Crystal	Theory	Specific interface energy γ$_{i}$ [J m⁻²]
InGaAs$_{2}$(001)/lanthanum interface	r²SCAN	-3.96
4H-SiC(000-1)/IrSn interface	r²SCAN	1.13
AlGaN$_{2}$(000-1)/TaPd$_{2}$ interface	r²SCAN	1.78
silicon(110)/PtSb interface	r²SCAN	0.09
AlGaN$_{2}$(0001)/Pd$_{3}$Sn interface	r²SCAN	1.02
6H-SiC(0001)/YRh interface	r²SCAN	1.25
O-terminated diamond(100)/TiRu interface	r²SCAN	-4.08
AlGaN$_{2}$(000-1)/osmium interface	r²SCAN	2.87
HfRu on CdSe(10-10)	r²SCAN	0.63
4H-SiC(000-1)/ZrOs interface	r²SCAN	2.11
zinc oxide (0001)/nickel germanide interface	r²SCAN	1.44
InAlAs$_{2}$(001)/lanthanum dicarbide interface	r²SCAN	-0.52